| Compound | Symmetry | System | Functional | Remark | Result | experiment |
|---|---|---|---|---|---|---|
| niobium mononitride | I41md, tetragonal | - | HSE06@PBE | - | computed Eg 0.92 eV | NbN (δ, cubic, Fm-3m): band gap 0 eV (a metal, no gap) |
| ordered In0.5Ga0.5Se0.5Te0.5 | R3m, rhombohedral | 2D sheet, 1 layer | SCAN | doubtful | VBM depth below vacuum 5.33 eV | - |